Calculations on Y4ZnAl12 in #229 with DFT (r2SCAN) yield an intraband plasma frequency of 4.13 eV, a Fermi velocity v_F (rms) of 5.66 ×10⁵ m/s and a λ × ρ_0 of 17.6 ×10⁻¹⁶ Ω m².

With DFT (r2SCAN), we obtain for Zr4Ag3 in #139 an intraband plasma frequency of 3.52 eV, a Fermi velocity v_F (rms) of 4.44 ×10⁵ m/s, a λ × ρ_0 of 18.3 ×10⁻¹⁶ Ω m², a smallest principal plasma frequency of 2.80 eV, an ω_p,max of 3.83 eV and a ρλ along the most favorable axis of 15.1 ×10⁻¹⁶ Ω m².

With DFT (r2SCAN), we obtain for La2NiIn in #123 an intraband plasma frequency of 4.45 eV, a Fermi velocity v_F (rms) of 5.41 ×10⁵ m/s, a λ × ρ_0 of 14.3 ×10⁻¹⁶ Ω m², a smallest principal plasma frequency of 4.25 eV, an ω_p,max of 4.54 eV and a ρλ along the most favorable axis of 13.0 ×10⁻¹⁶ Ω m².

With DFT (r2SCAN), we obtain for CrAu3 in I4/mmm an intraband plasma frequency of 4.16 eV, a Fermi velocity v_F (rms) of 7.79 ×10⁵ m/s, a λ × ρ_0 of 23.3 ×10⁻¹⁶ Ω m², a smallest principal plasma frequency of 3.12 eV, an ω_p,max of 4.60 eV and a ρλ along the most favorable axis of 19.0 ×10⁻¹⁶ Ω m².

With DFT (r2SCAN), we obtain for Sr2Ru2Si2C in #12 an intraband plasma frequency of 3.45 eV, a Fermi velocity v_F (rms) of 5.68 ×10⁵ m/s, a λ × ρ_0 of 24.2 ×10⁻¹⁶ Ω m², a smallest principal plasma frequency of 2.21 eV, an ω_p,max of 4.37 eV and a ρλ along the most favorable axis of 15.6 ×10⁻¹⁶ Ω m².

Calculations on Sr2Mn2CuAs2O2 in I-4m2 with DFT (r2SCAN) yield an intraband plasma frequency of 2.42 eV, a Fermi velocity v_F (rms) of 5.25 ×10⁵ m/s, a λ × ρ_0 of 46.1 ×10⁻¹⁶ Ω m², a smallest principal plasma frequency of 0.60 eV, an ω_p,max of 2.93 eV and a ρλ along the most favorable axis of 31.5 ×10⁻¹⁶ Ω m².

Calculations on ScNi2Sb in P63/mmc with DFT (r2SCAN) yield an intraband plasma frequency of 3.79 eV, a Fermi velocity v_F (rms) of 3.28 ×10⁵ m/s, a λ × ρ_0 of 14.1 ×10⁻¹⁶ Ω m², a smallest principal plasma frequency of 2.19 eV, an ω_p,max of 4.37 eV and a ρλ along the most favorable axis of 11.8 ×10⁻¹⁶ Ω m².

Calculations on La9ScIn2 in P4/mmm with DFT (r2SCAN) yield an intraband plasma frequency of 2.27 eV, a Fermi velocity v_F (rms) of 2.59 ×10⁵ m/s, a λ × ρ_0 of 26.8 ×10⁻¹⁶ Ω m², a smallest principal plasma frequency of 1.57 eV, an ω_p,max of 2.54 eV and a ρλ along the most favorable axis of 21.7 ×10⁻¹⁶ Ω m².

With DFT (r2SCAN), we obtain for V12CoAl3 in #47 an intraband plasma frequency of 2.32 eV, a Fermi velocity v_F (rms) of 1.52 ×10⁵ m/s, a λ × ρ_0 of 14.8 ×10⁻¹⁶ Ω m², a smallest principal plasma frequency of 2.00 eV, an ω_p,max of 2.49 eV and a ρλ along the most favorable axis of 13.2 ×10⁻¹⁶ Ω m².

Calculations on HfZr2Co2Pd2As4 in #6 with DFT (r2SCAN) yield an intraband plasma frequency of 0.95 eV, a Fermi velocity v_F (rms) of 1.45 ×10⁵ m/s, a λ × ρ_0 of 88.1 ×10⁻¹⁶ Ω m², a smallest principal plasma frequency of 0.89 eV, an ω_p,max of 1.01 eV and a ρλ along the most favorable axis of 81.2 ×10⁻¹⁶ Ω m².

Calculations on V6Zn in #148 with DFT (r2SCAN) yield an intraband plasma frequency of 2.58 eV, a Fermi velocity v_F (rms) of 1.86 ×10⁵ m/s, a λ × ρ_0 of 15.1 ×10⁻¹⁶ Ω m², a smallest principal plasma frequency of 2.22 eV, an ω_p,max of 3.17 eV and a ρλ along the most favorable axis of 9.98 ×10⁻¹⁶ Ω m².

Calculations on GdPt in #62 with DFT (r2SCAN) yield an intraband plasma frequency of 3.62 eV, a Fermi velocity v_F (rms) of 4.64 ×10⁵ m/s, a λ × ρ_0 of 18.5 ×10⁻¹⁶ Ω m², a smallest principal plasma frequency of 3.22 eV, an ω_p,max of 3.84 eV and a ρλ along the most favorable axis of 16.1 ×10⁻¹⁶ Ω m².